First-principles data

Within r2SCAN+rVV10, the band of the bend of OH bonded to Si (the 3rd highest in wavenumber of 4 such; one mode per cell) at the reacting site after the step O-H* + O-MoCl4* → (O)2MoCl3* + HCl (earlier: MoCl5 binds at O-H and loses Cl as HCl) on a-SiO2 terminated by OH at an areal density of 4.1 nm⁻² (1.5 nm² cell) (remark: not checked against measurements; one small patch, and a learned potential made the glass; the product may have lower forms) is found to have an out-of-plane IR intensity per cell of 15 km/mol. Within DFT-r2SCAN, a chlorine substitutional on carbon (Cl_C) in 4H-SiC (4H polytype, charge -1, Cs symmetry, atom: the defect's Cl, with 4 Si as neighbours) is found to have an on-site force constant along the stiffest axis (all other atoms fixed) of 11.8 eV/Å², an on-site IFC (intermediate axis, other atoms fixed) of 11.1 eV/Å² and a self-force constant along the softest principal axis with the rest of the lattice frozen of 7.11 eV/Å². Within a collision-limit estimate on PBE0-D3(BJ), the gas-phase reaction Cu(hfac) → Cu + hfac (hfac: hexafluoroacetylacetonato) (remark: not checked against measurements) is found to have a maximum possible log10 k∞ at 200 °C, k∞ in s⁻¹ of -21.3, a maximum possible log10 k∞ at 300 °C, k∞ in s⁻¹ of -14.5 and a maximum possible log10 k∞ at 400 °C, k∞ in s⁻¹ of -9.7. The 24 Zn atoms in amorphous multicomponent oxide with In, Ga and Zn cations in a mole ratio of 1:3:2 (defect-free, quenched sample 4) was studied in DFT-r2SCAN (remark: not checked against measurements; a learned potential made the glass), where its σ of the initial-state Zn 1s CLS over atoms equals 0.26 eV, its most negative Zn 1s core-level binding-energy shift from the average (initial-state approximation) equals -0.38 eV and its largest upward shift of the Zn 1s core-level binding energy from its site-averaged value (initial-state model) equals 0.48 eV. Within binary-encounter-Bethe (BEB) theory on Hartree-Fock orbitals with an ωB97M-V threshold, gaseous AlH2I (name: dihydridoiodoaluminium) (remark: not checked against measurements) is found to have a ⟨σ_ion v⟩ for Maxwellian electrons at kT_e = 2 eV of 4.2e-16 m³/s, a ⟨σ_ion v⟩ for Maxwellian electrons at kT_e = 3 eV of 3.2e-15 m³/s, a ⟨σ_ion v⟩ for Maxwellian electrons at kT_e = 5 eV of 1.9e-14 m³/s and a ⟨σ_ion v⟩ for Maxwellian electrons at kT_e = 10 eV of 8.3e-14 m³/s. Within r2SCAN ΔSCF on r2SCAN+rVV10 geometries, a Cl atom (bonded to 3 Ru of the surface; one of 3 alike) of the adsorbed product of the step MoCl3* → MoCl2* + Cl* (earlier: MoCl5 dissociates at its bond to Cl, then the fragment gives Cl to the face) on clean Ru(0001) surface (coverage 0.99 per nm²) (remark: its lab check passed, but had no case like this; the product may have lower forms) is found to have a Cl 2p3/2 binding energy (referenced to the Fermi level, calibrated to one measured line) of 198.82 eV. Within HSE06 (relaxed in HSE06), the F_O defect in a-In-Ga-Zn-O with a cation ratio of In:Ga:Zn = 2:1:2 (at an O site originally bonded to Zn at 1.88 Å, Ga at 2.07 Å, In at 2.16 Å, In at 2.34 Å) (remark: a learned potential made the glass; not checked against measurements; one site in one model) is found to have a ΔE_rxn of O vacancy filling (½F2 reference, charge 0 → +1, EF = EC, negative when favored) of -4.68 eV and a ΔE_rxn of O vacancy filling (½F2 reference, charge +2 → +1, EF = EC, negative when favored) of -4.08 eV. Within DFT-r2SCAN, interstitial H in amorphous In-Zn oxide (In:Zn = 2:1) (charge -1, as a hydroxyl whose O is bonded to Zn at 1.96 Å, In at 2.30 Å, In at 2.49 Å, with the next O 1.73 Å from H) (remark: a learned potential made the glass; this method's wavenumbers just missed their lab check) is found to have an ω(O-H), harmonic stretch of 3301 1/cm, a d(O–H) of 0.984 Å and a net Bader charge of H of 0.57 e. Within RPBE on rescaled rev-vdW-DF2 geometries, P in place of one Si atom 2.5 Å below the Ni/Si-terminated NiSi(111) surface (axes b < a < c) (remark: the same calculation in rev-vdW-DF2 missed its lab check on pure metals) is found to have a ΔE_sub (P from PH3(g) − 3/2 H2(g), Si to Si(s)) of 0.28 eV and a seg. energy (ref. like site at depth 4.9 Å, negative favors this site) of -0.05 eV. Within r2SCAN+rVV10, (0001)-oriented wurtzite Al0.67Sc0.33N between shorted (111)-oriented aluminum electrodes (8 cation planes thick, ordered alloy with zigzag chains of the rarer cation, fcc Al strained to fit the film, abrupt single-domain model, with 1/3 F added for each outermost cation at its top interface, polarized toward the top interface, planes counted from the interface that the polarization points away from) (remark: not checked against measurements; an electrode reconstructed) is found to have a layer-resolved density of states at EF for cation layer 7 of 0.0043 per eV per cation and a layer-resolved density of states at EF for cation layer 8 of 0.052 per eV per cation. the reaction of adsorbed SiF with adsorbed H to form adsorbed HF and adsorbed Si on iridium (111) was studied in r2SCAN+rVV10//rev-vdW-DF2 (remark: the same calculation in rev-vdW-DF2 missed its lab check), where its barrier height from the separately adsorbed reactants equals 2.57 eV. Within DFT-HSE06, an iron substitutional on indium (Fe_In) in bixbyite In2O3 in Ia-3 (on the In site with 6 O neighbours at a mean 2.18 Å, net spin 3 μB at charge +2 and 4 μB at charge +1, in a metastable form at charge +1) (remark: a lower electronic state was found; the carrier changes its orbital on the way; the host also self-traps holes; such barriers missed their lab check, and real ones can be far lower) is found to have a classical activation energy for hole capture at charge +1, from the CC diagram of 0.06 eV and a Marcus-theory energy barrier to hole capture, initial charge +1 of 0.08 eV. Within ωB97X-D3(BJ), the gas-phase protolysis Rh(acac)3 + HCl → Rh(acac)2Cl + Hacac (Hacac: acetylacetone (enol), acac: acetylacetonate) is found to have a reacting Rh-O bond length in reactant 1 of 2.00 Å, a first-reactant Mayer bond order for the Rh–O bond that undergoes reaction of 1.11, a q(Rh) (Hirshfeld, reactant 1) of 0.56 e, a R_H–Cl (reacting bond in reactant 2) of 1.28 Å and a Mayer bond order of the reacting H-Cl bond in the second reactant of 0.99. Within rev-vdW-DF2, a single Ir adatom on bare wurtzite ZnO(10-10) (unreacted with the surface) (remark: the same calculation in r2SCAN+rVV10 missed its lab check; rests on an intact structure that is metastable against reacting with the surface) is found to have a single-atom adsorption strength relative to the gas-phase atom (higher = more strongly bound) of 2.87 eV. Within ωB97M-V/SMD//B3LYP-D4, the third transition state in the aqueous cleavage of the Si-N bond of Si(NH2)3-N(CH3)2 (a cluster model of SiCN) by OH⁻ (3 further explicit waters, etchant at 1 mol/L, associative path; at this point: Si-N breaks) is found to have a Si–N(leaving group) Wiberg bond index of 0.18, an IAO net charge q(Si) of the central atom of 1.75 e and a partial charge on the leaving nitrogen from intrinsic atomic orbital analysis of -0.51 e. the third transition state in the aqueous cleavage of the Ge-Si bond of GeH3-SiH3 (a cluster model of SiGe) by F⁻ (3 further explicit waters, etchant at 1 mol/L, direct path with no adduct; at this point: H transfer) was studied in ωB97M-V/SMD//B3LYP-D4, where its IAO net charge q(Ge) of the central atom equals 0.82 e and its partial charge on the leaving silicon from intrinsic atomic orbital analysis equals -0.03 e. aqueous-phase Si–N bond breaking by H3PO4 in silicon nitride modeled by the Si(NH2)3-NHSi(OH)3 cluster (3 further explicit waters, etchant at 1 mol/L, associative path) was studied in ωB97M-V/SMD//B3LYP-D4 (remark: this method missed its lab check; probably overstates the barrier, as another protonated group would leave first; ωB97M-V's Si-N barriers are far below those from measured etch rates), where its gas-phase electronic energy term in the Gibbs free energy barrier ΔG‡ at 25 °C equals 62.3 kJ/mol, its implicit solvation contribution to the free energy barrier at 25 °C equals -6.9 kJ/mol, its contribution of the zero-point energy change to the free energy of activation at 25 °C equals -5.2 kJ/mol, its thermal enthalpy component of the free energy barrier at 25 °C equals -5.1 kJ/mol and its entropy correction (-TΔS) to the Gibbs activation energy at 25 °C equals 11.2 kJ/mol. An O atom (bonded to 3 In; 1.81 Å from the defect) at interstitial H (charge +1; as a hydroxyl; nearest metals Ga at 2.4 Å, In at 2.5 Å, In at 2.7 Å, In at 2.9 Å and In at 3.0 Å) in glassy InGaZnO4 was studied in LAK on r2SCAN geometries (remark: such values missed their lab check; a learned potential made the glass), where its ¹⁷O quadrupolar coupling constant C_Q equals 3.50 MHz. Within B2GP-PLYP-D3(BJ)//ωB97X-D3(BJ), the gas-phase dissociative ionization e⁻ + FeH(CO)2 → FeH(CO) + CO⁺ + 2 e⁻ (remark: not checked against measurements; a ground state's spin is unsure; spin-contaminated) is found to have a thermodynamic threshold energy at 0 K of 14.39 eV. the gas-phase reaction Si(CH3)3(N(CH3)2) + SiH3OH → Si(CH3)3(OSiH3) + HN(CH3)2 (second reactant: a molecular model of a lone silanol, in its smallest model; surface modeled: silica) was studied in ωB97M-V//ωB97X-D3(BJ) (remark: not checked against measurements), where its enthalpy of reaction at 298 K equals -67.7 kJ/mol, its Gibbs free energy of reaction at 100 °C and 1 bar equals -71.6 kJ/mol, its Gibbs free energy of reaction at 200 °C and 1 bar equals -72.0 kJ/mol, its Gibbs free energy of reaction at 300 °C and 1 bar equals -72.2 kJ/mol and its Gibbs free energy of reaction at 400 °C and 1 bar equals -72.3 kJ/mol. The etch step *AlF3 + HCl(g) → *AlF3-Cl + H (on 1 O) (HCl splitting its H-Cl bond) on fluorinated α-Al2O3(1-102), with 8.2 terminal F and 8.2 bridging F per nm² (1.22 nm² cell) was studied in r2SCAN+rVV10 (remark: the saddle covers only a later part of the step; the surface is metastable, as it has a lower form), where its dipole change Δμ per cell along the outward surface normal (TS minus starting surface) equals 0.71 e Å. A Zn atom (neighbours O at 1.89, 1.94, 1.97 and 2.32 Å; nearest metal Zn at 3.21 Å; 1.89 Å from the defect) at an O vacancy (charge +2; the missing O was bonded to 1 In, 1 Ga and 2 Zn; nearest metals Zn at 1.9 Å, In at 2.4 Å, Zn at 2.8 Å, Ga at 2.8 Å and Ga at 3.6 Å) in amorphous multicomponent oxide with In, Ga and Zn cations in a mole ratio of 2:1:1 was studied in HSE06 on r2SCAN geometries (remark: such values missed their lab check; a learned potential made the glass; includes a lasting rearrangement of the glass), where its ⁶⁷Zn C_Q equals 33.4 MHz and its asymmetry ηQ of the quadrupole coupling tensor equals 0.36. tetragonal (P42/nmc) Hf0.5Zr0.5O2 with La on 3.12% of the cation sites, Y on 3.12% of the cation sites and compensating vacancies on 1.56% of the O sites (stress-free, one quasi-random Hf15Zr15LaYO63 cell) was studied in DFT-PBEsol (remark: not checked against measurements; the tetragonal cell is distorted, and is tetragonal only on average; the atoms moved further after the cell was relaxed, which leaves some stress), where its shortest axis of the pseudocubic unit cell equals 5.086 Å, its middle pseudocubic lattice parameter equals 5.093 Å and its max(apc, bpc, cpc) equals 5.191 Å. C on Si's site next to Zn on Si's site in diamond cubic Si in Fd-3m (charge 0, spin 1, about C3v symmetry) was studied in PBEsol on HSE06 geometries, where its total spin-up minus spin-down population of the C atoms equals 0.02 electrons, its total spin-up minus spin-down population of the Si atoms equals 1.81 electrons and its total spin-up minus spin-down population of the Zn atoms equals 0.17 electrons. Within r2SCAN+rVV10//rev-vdW-DF2, the splitting of adsorbed CO into adsorbed carbon and oxygen atoms on the (211) surface of rhodium already carrying 7.5 oxygen atoms per square nanometer (1.07 nm² cell) (remark: not checked against measurements; the layer rearranges into a higher form than its reference, and a lower one may exist; the slab's lower magnetic state isn't used) is found to have a reaction energy with each species adsorbed separately of 1.37 eV. The etch step (*GeH)(*Si)2SiH + H2O(g) → (*GeH)(*Si)SiH(OH) + *SiH (H2O breaking the Si-Si back bond) on H-terminated Si0.5Ge0.5(100)-(2×1) with one H per dimer atom (at the Si that starts bonded to H at 1.49, Si at 2.35, Si at 2.36 and Ge at 2.46 Å, whose 2.36 Å bond breaks, 1.22 nm² cell) was studied in RPBE//r2SCAN+rVV10 (remark: not checked against measurements; one random arrangement of the alloy), where its adsorption energy E_ads before reaction (negative = exothermic) equals 0.11 eV, its relative energy of the product (separated reactants = 0) equals 0.27 eV and its reaction energy E_rxn of product formation at the best site located, referenced to infinitely separated reactants equals 0.23 eV. Interstitial Ru in C in Fd-3m was studied in DFT-r2SCAN (remark: this charge state isn't settled), where its Bader charge of the Ru atom in charge state 0 equals 0.76 e. An iron substitutional on zirconium (Fe_Zr) in monoclinic ZrO2 in P21/c (charge -1, spin 5/2, about C1 symmetry, nucleus: Zr with 7 O at 2.03 to 2.31 Å, 3.83 Å from the atom with the most spin) was studied in DD-PBE0 on HSE06 geometries (remark: hardly checked against measurements for such a metal; the isotropic part is numerically unsure by about 3 MHz; the isotropic part lacks core polarization), where its isotropic component of the ⁹¹Zr hyperfine tensor equals -3.58 MHz. Within PBE0-D3(BJ)//ωB97X-D3(BJ), the gas-phase dissociative electron attachment e⁻ + Mg(NEtMe)(OH) → Mg(NEtMe)⁻ + OH (remark: not checked against measurements) is found to have a thermodynamic threshold energy at 0 K of 3.37 eV. Within r2SCAN + dilute-defect thermodynamics, an aluminum vacancy (V_Al) in tetragonal Al3Zr intermetallic in I4/mmm (the 4d Al site, D023 structure) (remark: not checked against measurements) is found to have a low-temperature effective formation energy at exact stoichiometry of 2.14 eV. Within DFT-HSE06, a near-interface C dangling bond with three Si back-bonds at SiO2 on both polar faces of 4H-SiC, in model 3 (0.9 Å into the 4H-SiC from interface 2, the C face, (000-1), of 4H-SiC against SiO2, Fermi level at the VBM of 4H-SiC, against H2 molecules) (remark: one site in one model; not checked against measurements) is found to have a ΔEf (q = +1) from the H-terminated site of 2.42 eV, a ΔEf (q = 0) from the H-terminated site of 2.19 eV and a ΔEf (q = -1) from the H-terminated site of 3.91 eV. the protolytic ligand substitution of WCl6(g) with HN(CH3)2(g) that produces W(N(CH3)2)Cl5(g) and releases HCl(g) was studied in ωB97X-D3(BJ), where its W-N bond length in the first product (bond formed by the reaction) equals 1.92 Å, its MBO of the newly formed W–N bond in product 1 equals 1.31, its q_Hirshfeld(W) in product 1 equals 0.58 e, its H-Cl bond length in the second product (bond formed by the reaction) equals 1.28 Å and its Mayer bond order of the new H-Cl bond in the second product equals 0.99.